First-principles data

Compound	Case	Theory	Remark	Result
baddeleyite-type hafnium oxide	Nb at the Hf position neighboring the H interstitial, charge +1, spin 1/2, about C1 symmetry, nucleus: Hf with 7 O at 2.04 to 2.24 Å, 3.38 Å from the atom with the most spin	HSE06	-	net unpaired spin inside the atomic Voronoi polyhedron 0.006 electrons; integrated d spin density inside the atomic PAW sphere 0.004 electrons
4H-silicon carbide	B at the C position neighboring Mg at the Si position, 4H polytype, charge 0, spin 1/2, on the hexagonal site of Si and the quasi-cubic site of C, about C1 symmetry, nucleus: Si with 4 C at 1.86 to 1.89 Å, 1.86 Å from the atom with the most spin, the lower in isotropic coupling's size of 2 such	DD-PBE0 on HSE06 geometries	this charge is never the stable one	net unpaired spin inside the atomic Voronoi polyhedron 0.003 electrons